monoclinic Al2Mg2Se5 in C2, no. 5 by HSE06 hybrid DFT → theoretical energy gap 3.25 eV
Al2SnTe in I-42d by r²SCAN+rVV10 → bulk modulus B 48 GPa
(100) cubic AcS surface in Fm-3m, no. 225 by r²SCAN+rVV10 → surface energy 0.78 J m⁻²
ZnTiN2 in P-4m2 by r2SCAN meta-GGA → cell volume per atom 11.9 A^3/atom
tetragonal Ga2Co in P4/mmm, no. 123, dilute Pt solute by r2SCAN meta-GGA → dilute heat of solution of Pt -0.69 eV, dissolution energy of platinum at saturation 0.73 eV, volume change per Pt solute atom 2.5 Å3
(031) orthorhombic Ga8Pt3Tm3 surface in Immm, no. 71 by r2SCAN meta-GGA → surface energy 1.39 J m⁻²
hexagonal Pt4Si7 in P63/mmc, no. 194 by r2SCAN meta-GGA → cell volume per atom 15.9 A^3/atom
rhombohedral ordered CoSe0.375S1.625 in R3, no. 146 by the study of a magnetic slab (r²SCAN) → excess magnetic moment of the highest-moment element at the surface relative to the bulk 0.01 Bohr magnetons
monoclinic Al5Cd2LiTe10 in C2, no. 5 by r²SCAN+rVV10 → ΔEf -0.59 eV per atom
MgSb2O4 in P42/mbc by r2SCAN meta-GGA → shear modulus 24 GPa, modulus of elasticity in tension 64 GPa
orthorhombic PtBaO2 in Pnma, no. 62 by r2SCAN meta-GGA → bulk modulus B 66 GPa
thenardite-type Cd2SiO4 by r2SCAN meta-GGA → cell volume per atom 12.5 A^3/atom
MgGeSb2 in I-42d, (211) surface by r²SCAN+rVV10 → surface energy 0.69 J m⁻²
orthorhombic Tl4S3 in Pnma, no. 62 by r2SCAN meta-GGA → theoretical density 7.32 g/cm^3, signed distance to the hull of all other phases (positive above) 18 meV atom⁻¹, energy of cohesion 2.82 eV per atom; vs measured: Tl4S3 (monoclinic, P21/c): density 7.8 g/cm³
β-CrHgO4 by r²SCAN+U → bulk modulus B 49 GPa
hexagonal GaSrSbO in P63mc, no. 186 by HSE06 hybrid DFT → theoretical smallest direct gap 2.08 eV, theoretical Eg (with SOC) 1.45 eV
orthorhombic Al4Mg19Ba6 in Immm, no. 71 by r2SCAN meta-GGA → theoretical density 2.81 g/cm^3, signed distance to the hull of all other phases (positive above) 0 meV atom⁻¹, energy of cohesion 2.16 eV per atom, total density of states (TDOS) at EF 0.41 per eV per atom
tetragonal ZnNi2Mg2 in I4/mmm, no. 139 by r2SCAN meta-GGA → bulk modulus B 82 GPa
(001) tetragonal HfScN2 surface in I41/amd, no. 141, sites: 1 by RPA, on RPBE's structures → hydrogen adsorption energy in the random phase approximation -0.27 eV
rhombohedral W3Zn3O8 in R-3m, no. 166 by r2SCAN meta-GGA → ΔEf -1.78 eV per atom
Ni12FeO13 in R-3 by r²SCAN+U → theoretical density 6.70 g/cm^3, signed distance to the hull of all other phases (positive above) 14 meV atom⁻¹
CrSi2 in I4/mmm by r2SCAN meta-GGA → ΔEf -0.27 eV per atom; vs measured: CrSi2 (P6222): formation enthalpy -77.4 kJ/mol (298.15 K)
rhombohedral ZrCeSr2O6 in R3, no. 146 by HSE06 hybrid DFT → theoretical smallest direct gap 4.29 eV, theoretical Eg (with SOC) 4.13 eV
monoclinic AlBeNaTe3 in C2/c, no. 15 by HSE06 hybrid DFT → theoretical smallest direct gap 2.52 eV, theoretical Eg (with SOC) 2.29 eV